formula	symmetry	method	computed band gap [eV]
MgV4O10	P-1	HSE06 hybrid DFT	3.23
In2TeO6	P321	GW (G0W0@r2SCAN)	3.61